Sr2RhIr (Amm2) by DFT-r2SCAN => interband contribution to ε2 at 3 eV 10, interband contribution to ε2 at 5 eV 6.1
ZrTaMn2Ir2Al2 (P-4m2) by DFT-r2SCAN => interband contribution to ε2 at 0.5 eV 36, interband contribution to ε2 at 0.75 eV 41, interband contribution to ε2 at 1 eV 31, interband contribution to ε2 at 1.25 eV 25, interband contribution to ε2 at 1.5 eV 19, interband contribution to ε2 at 2 eV 18